Compound  Symmetry  Case  Theory  Mean electron mass [electron masses]
Pb2TiSnO6  Pmm2  +0.5% uniaxial strain along [100]  DFT (r2SCAN)  0.65
paraelectric SbSI  -  -  r²SCAN+D3(BJ)  0.37